DFT results

With PET-MAD-S 1.6 (machine-learned potential), we obtain for NbPd (space group P4/mmm) (remark: without LO-TO splitting) a highest-frequency Γ mode without LO–TO splitting of 207 cm-1.